We ran r2SCAN on the V_Ru⁰ defect in Ce1 P2 Ru2 (I4/mmm, #139) (25-atom host supercell, chemical potentials taken from the elemental phases) (remark: doubtful: it includes the strain energy of another functional's geometry) and found that its formation energy is 1.33 eV.
We ran HSE06 on the (10-10) surface of SrLaIn (P63/mmc) (9.7 Å film) (remark: doubtful: it includes the strain energy of another functional's geometry) and found that its specific surface energy is 1.04 J m⁻².
We ran MACE-MPA-0 (machine-learned potential) on the Ag_Mg defect (next to 3 Mg, 1 Pd and 3 Rh) in Mg6 Pd1 Rh2 (P3̄m1, #164) (1/24 substitution) and found that its substitution energy E_sub is 0.50 eV.
When C15 ZrCo2 (Fd-3m) is calculated with optB88-vdW, the electronic density of states near the Fermi level (within about 0.4 eV) is 1.261 states/eV per atom.
We ran rVV10 on a sheet of AsSe2 (C2/m) (2 layers) and found that its calculated Eg is 0.62 eV.
We ran LDA on a freestanding sheet of Mo1 S4 Te2 W2 (Cm, #8) (layer count 1) and found that its effective mass of electrons is 0.60 m_e.
We ran PBEsol on Al1 As3 B3 N1 (Amm2, #38) and found that its calculated Eg is 0.00 eV.
When Re substituting for Mg in Mg2Si (Fm-3m) (1 in 32) is calculated with HSE06, the calculated occupied-unoccupied gap is 0.000 eV.
When a neutral Cu-on-Si antisite (5-fold site) in Sr2Pd4CuSi3 (P-4m2) (30-atom cell, from the pure elements) is calculated with PET-MAD-S 1.6 (machine-learned potential), the formation energy is 1.17 eV.
When a (101̄0) slab of Bi1 Na1 Sr1 (≈7-Å-thick layer, indices in the ordered crystal's lattice basis) is calculated with HSE06, the ionization potential (IP) is 3.33 eV.
We ran HSE06 on Ag4 Si1 Te6 Ti1 (Cm, #8) and found that its mean interatomic distance between titanium and its 4 nearest neighbouring atoms is 2.627 angstrom and its mean interatomic distance between silicon and its 4 nearest neighbouring atoms is 2.526 angstrom.
When HfZrBiSb (P-3m1) is calculated with PET-OMAD-S (machine-learned potential) (remark: without LO-TO splitting), the highest phonon wavenumber at q = 0 (without LO–TO splitting) is 226 cm⁻¹.